DFT results

Formula  Symmetry  Case  Theory  Result
Li3CaGa2  C2/m  -  DFT-r2SCAN  shear modulus 21 GPa; Young's modulus 53 GPa
Ni6SnTe2  I4mm  -  DFT-r2SCAN  density 8.86 g/cm³; energy above competing phases 38 meV/atom; cohesive energy 4.11 eV/atom; states at Fermi level 0.56 per eV per atom
Na3BeH5  I4/mcm  (110) surface  DFT-r2SCAN  surface energy 0.4 J/m²
DyFeAl4  Pmma  -  DFT-r2SCAN  volume 17 Å³ per atom
Ni3FeS4  P-43m  -  DFT-r2SCAN  mean voltage with Li down to 0.05 V 1.83 V; capacity for Li down to 0.05 V 595 mAh/g; change of volume with Li down to 0.05 V 66 %
Mg3NiO4  I4/mmm  -  r2SCAN+U  density 4.39 g/cm³; energy above competing phases -4 meV/atom
Ba3BiO6  P2_1/c  -  r2SCAN+rVV10  largest atomic moment 0.21 μB; magnetisation 0.06 T; size of the spin polarisation at Fermi level 100 %; lead of parallel spins over the best other order 26 meV per magnetic atom
Na3Au3Bi2  R-3m  -  r2SCAN+rVV10  energy of formation -0.3 eV per atom
Nb6PdPt  Pm-3  -  isotropic Eliashberg theory in r2SCAN  superconducting temperature by isotropic Eliashberg theory in r2SCAN 12.1 K
CdBe2Se3  Fdd2  -  r2SCAN+rVV10  net moment 0.0 μB per atom
AgCd2GaSe4  I-42m  -  r2SCAN+rVV10  bulk modulus 57 GPa
YZnGe  P6_3/mmc  (0001) surface  DFT-r2SCAN  surface energy 1.5 J/m²